{"formula": "aqueous-phase Si–N bond breaking by HF in silicon nitride modeled by the Si(NH2)2(OH)-NHSiH3 cluster", "case": "2 further explicit waters, etchant at 1 mol/L, associative path", "xc": "PBE0-D3(BJ)/SMD//B3LYP-D4", "remark": "this method missed its lab check", "Gibbs energy of the fourth intermediate relative to the separated reactants (adduct, 25 °C) [kJ/mol]": -56.1, "Gibbs energy of the fifth intermediate relative to the separated reactants (adduct, 25 °C) [kJ/mol]": -13.7, "Gibbs energy of the sixth transition state relative to the separated reactants (H transfer, 25 °C) [kJ/mol]": -14.5, "Gibbs energy of the sixth intermediate relative to the separated reactants (adduct, 25 °C) [kJ/mol]": -19.2, "Gibbs energy of the seventh transition state relative to the separated reactants (Si-N breaks, 25 °C) [kJ/mol]": -11.3, "Gibbs energy of the product complex relative to the separated reactants (25 °C) [kJ/mol]": -70.8}